Calculated properties

crystal	case	theory	remark	high-frequency dielectric constant perpendicular to the c axis	εzz^∞ (z ∥ c)
wurtzite AlN with Mg on 16.7% of the cation sites and Ta on 8.33% of the cation sites	(0001) film at -3% biaxial strain, one quasi-random Al36Mg8Ta4N48 cell	r2SCAN+rVV10	this method missed its lab check	4.54	4.81
B-Y co-doped wurtzite AlN with 8.33% B and 8.33% Y on the cation sites	zero external stress, random alloy modelled by one Al40B4Y4N48 SQS	DFT (LDA)	the same calculation in r2SCAN+rVV10 missed its lab check	4.93	5.05
Sr-Ge co-doped wurtzite GaN with 12.5% Sr and 12.5% Ge on the cation sites	zero external stress, random alloy modelled by one Ga36Sr6Ge6N48 SQS	hybrid DFT (HSE06)	the same calculation in r2SCAN+rVV10 missed its lab check	5.35	5.41
Be-Ti co-doped wurtzite GaN with 8.33% Be and 8.33% Ti on the cation sites	zero external stress, random alloy modelled by one Ga40Be4Ti4N48 SQS	r2SCAN+rVV10	this method missed its lab check	5.65	5.92
Gd-substituted wurtzite GaN (33.3% cation-site substitution)	(0001) thin film under -2% biaxial strain, one quasirandom Ga32Gd16N48 supercell	DFT (LDA)	the same calculation in r2SCAN+rVV10 missed its lab check	6.73	6.79
Y-substituted wurtzite GaN (16.7% cation-site substitution)	zero external stress, random alloy modelled by one Ga40Y8N48 SQS	DFT-PBEsol	the same calculation in r2SCAN+rVV10 missed its lab check	6.27	6.40
wurtzite AlN with Ca on 8.33% of the cation sites and Hf on 8.33% of the cation sites	(0001) film at +2% biaxial strain, one quasi-random Al40Ca4Hf4N48 cell	DFT-PBEsol	the same calculation in r2SCAN+rVV10 missed its lab check	5.06	5.34
La-substituted wurtzite GaN (16.7% cation-site substitution)	(0001) thin film under +2% biaxial strain, one quasirandom Ga40La8N48 supercell	r2SCAN+rVV10	this method missed its lab check	6.36	6.30
wurtzite GaN with Sc on 33.3% of the cation sites	stress-free, one quasi-random Ga32Sc16N48 cell	hybrid DFT (HSE06)	the same calculation in r2SCAN+rVV10 missed its lab check	5.36	5.51
Sr-substituted wurtzite ZnO (4.17% cation-site substitution)	zero external stress, random alloy modelled by one Zn46Sr2O48 SQS	DFT (r2SCAN)	the same calculation in r2SCAN+rVV10 missed its lab check	4.28	4.33
Li-Hf co-doped wurtzite AlN with 8.33% Li and 16.7% Hf on the cation sites	zero external stress, random alloy modelled by one Al36Hf8Li4N48 SQS	hybrid DFT (HSE06)	the same calculation in r2SCAN+rVV10 missed its lab check	4.60	4.81
B-substituted wurtzite AlN (25% cation-site substitution)	zero external stress, random alloy modelled by one Al36B12N48 SQS	DFT (LDA)	the same calculation in r2SCAN+rVV10 missed its lab check	4.65	4.89
Ga-Lu co-doped wurtzite AlN with 16.7% Ga and 16.7% Lu on the cation sites	zero external stress, random alloy modelled by one Al32Ga8Lu8N48 SQS	DFT (LDA)	the same calculation in r2SCAN+rVV10 missed its lab check	5.18	5.35
Si-doped wurtzite AlN with Si on 6.25% of cation sites and charge-compensating vacancies on 2.08% of cation sites	(0001) thin film under -1% biaxial strain, one quasirandom Al44Si3N48 supercell	DFT (r2SCAN)	the same calculation in r2SCAN+rVV10 missed its lab check	4.16	4.37
Hf,C-codoped wurtzite AlN with 8.33% of the cation sites occupied by Hf and 8.33% of the anion sites by C	zero external stress, random alloy modelled by one Al44Hf4C4N44 SQS	DFT (r2SCAN)	the same calculation in r2SCAN+rVV10 missed its lab check	4.66	5.00
Zn,O-codoped wurtzite AlN with 4.17% of the cation sites occupied by Zn and 4.17% of the anion sites by O	zero external stress, random alloy modelled by one Al46Zn2N46O2 SQS	hybrid DFT (HSE06)	the same calculation in r2SCAN+rVV10 missed its lab check	4.12	4.30